First-principles data

bare Pt(111) surface, O atom (bonded to C, and to Pt of the surface) of intact adsorbed acetic acid, 0.94 nm⁻² coverage / r2SCAN on r2SCAN+rVV10 geometries / initial-state Bader charge of O (no core hole) -1.13 e / Bader charge of O with the core hole (hole charge included) -0.71 e / number of electrons gained by the adsorbate on core-hole formation from Bader analysis, which overestimates the charge transfer 0.51
hydroxylated monoclinic HfO2(-111), with 2.3 terminal OH, 2.3 bridging OH and 2.3 H2O per nm², surface O atom (bonded to H and Hf, and to Zn of the adsorbate; 0.2 Å below the adsorbate-free surface's top heavy atom) beside the adsorbed product of the step O-H* + ZnEt2 → O-ZnEt* + C2H6, coverage 0.76 per nm² / r2SCAN on r2SCAN+rVV10 geometries (remark: the product may have lower forms) / initial-state Bader charge of O (no core hole) -1.29 e / Bader charge of O with the core hole (hole charge included) -0.85 e
SiO2(101) (α-cristobalite, single SiOH: 4.9 nm⁻²), surface O atom (bonded to Si, and to Si of the adsorbate; 0.3 Å below the adsorbate-free surface's top heavy atom) beside the adsorbed product of the step O-SiMe(OMe)2* + O3 → O-Si(OMe)2(OOOMe)* (earlier: SiMe(OMe)3 binds at O-H and loses OMe as MeOH), 0.61 nm⁻² coverage / r2SCAN on r2SCAN+rVV10 geometries (remark: the product may have lower forms) / initial-state Bader charge of O (no core hole) -1.62 e / Bader charge of O with the core hole (hole charge included) -0.90 e
bare Ir(111), O atom (in C5O5W; bonded to C; O-C 1.17 Å; one of 2 alike) of the adsorbed product of the step W(CO)6 → W(CO)5* + CO*, coverage 0.98 per nm² / r2SCAN on r2SCAN+rVV10 geometries (remark: the product may have lower forms) / initial-state Bader charge of O (no core hole) -1.13 e / Bader charge of O with the core hole (hole charge included) -0.73 e / number of electrons gained by the adsorbate on core-hole formation from Bader analysis, which overestimates the charge transfer 0.85